First-principles data

scalar-relativistic Hartree-Fock run on Sb–W pair (neutral atoms, isolated), lowest electronic state found, head-on collision, by centre-of-mass energy (remark: not checked against measurements; lacks spin-orbit coupling, which matters here) finished: distance of closest approach (at 1 eV) = 2.246 Å, distance of closest approach (at 3 eV) = 2.099 Å, distance of closest approach (at 10 eV) = 1.850 Å, distance of closest approach (at 30 eV) = 1.582 Å, distance of closest approach (at 100 eV) = 1.271 Å
scalar-relativistic ωB97M-V run on F–Mn pair (neutral atoms, isolated), lowest electronic state found, head-on collision, by centre-of-mass energy (remark: not checked against measurements) finished: distance of closest approach (at 1000 eV) = 0.390 Å, distance of closest approach (at 3000 eV) = 0.2425 Å
scalar-relativistic MP2 run on C–N pair (neutral atoms, isolated), lowest electronic state found, head-on collision, by centre-of-mass energy (remark: not checked against measurements) finished: distance of closest approach (at 1000 eV) = 0.2045 Å, distance of closest approach (at 3000 eV) = 0.1087 Å
scalar-relativistic PBE0 run on S–Ge pair (neutral atoms, isolated), lowest electronic state found, head-on collision, by centre-of-mass energy (remark: not checked against measurements) finished: distance of closest approach (at 1 eV) = 1.539 Å, distance of closest approach (at 3 eV) = 1.495 Å, distance of closest approach (at 10 eV) = 1.383 Å, distance of closest approach (at 30 eV) = 1.206 Å, distance of closest approach (at 100 eV) = 0.943 Å, distance of closest approach (at 300 eV) = 0.710 Å
scalar-relativistic MP2 run on K–Mn pair (neutral atoms, isolated), lowest electronic state found, head-on collision, by centre-of-mass energy (remark: not checked against measurements) finished: distance of closest approach (at 1 eV) = 2.603 Å, distance of closest approach (at 10 eV) = 1.515 Å, distance of closest approach (at 30 eV) = 1.207 Å, distance of closest approach (at 100 eV) = 0.915 Å, distance of closest approach (at 300 eV) = 0.696 Å, distance of closest approach (at 1000 eV) = 0.4871 Å
scalar-relativistic CCSD(T) run on C–Ru pair (neutral atoms, isolated), lowest electronic state found, head-on collision, by centre-of-mass energy (remark: not checked against measurements) finished: distance of closest approach (at 1000 eV) = 0.4029 Å, distance of closest approach (at 3000 eV) = 0.2599 Å
scalar-relativistic PBE0 run on an isolated pair of neutral In and Pb atoms, lowest electronic state found, head-on collision, by centre-of-mass energy (remark: not checked against measurements) finished: distance of closest approach (at 300 eV) = 1.034 Å, distance of closest approach (at 1000 eV) = 0.773 Å, distance of closest approach (at 3000 eV) = 0.568 Å
scalar-relativistic LDA run on an isolated pair of neutral Tc and Ba atoms, lowest electronic state found, head-on collision, by centre-of-mass energy (remark: not checked against measurements) finished: distance of closest approach (at 1 eV) = 1.836 Å, distance of closest approach (at 3 eV) = 1.771 Å, distance of closest approach (at 10 eV) = 1.640 Å, distance of closest approach (at 30 eV) = 1.458 Å, distance of closest approach (at 100 eV) = 1.210 Å, distance of closest approach (at 300 eV) = 0.969 Å